| formula | symmetry | system | method | remark | result |
|---|---|---|---|---|---|
| MgZr₄N₅ | No. 87 | - | r2SCAN | doubtful | formation energy -1.88 eV/atom |
| MoRuIrO₆ | No. 156 | (112̄0) facet, thickness t = 6.9 Å | HSE06 | doubtful | largest spin moment on one atom 1.671 μB |
| Sc₂TaNbGe₂ | - | (001) slab, ~15 Å thick | PBEsol | - | calculated band gap 0.00 eV |
| IrPt₃ | No. 129 | (100) facet, thickness t = 4.1 Å | HSEsol | - | work function 5.16 eV |
| Y₅As₃ | No. 193 | Sr_Y (15-fold site), on 1 of 20 sublattice sites | PET-MAD-S 1.6 (machine-learned potential) | - | substitution energy 0.60 eV |
| SrIn2SnO6 | - | (11-20) film, about 11 Å thick (on the ordered crystal's own axes) | HSEsol | - | calculated smallest direct gap 3.238 eV |
| Hf5N4 | R-3m | (10-11) surface, 5.5 Å film | r2SCAN | doubtful: the cells may differ in a second way, such as a distortion that only some of them made, so their differences needn't come from the stated change | surface energy 2.26 J/m2 |
| Ni₃CuAl₄ | No. 229 | Oᵢ⁰, 32-atom supercell | vdW-DF2 | - | density of states within about 0.4 eV of the Fermi level 0.312 states/eV per atom |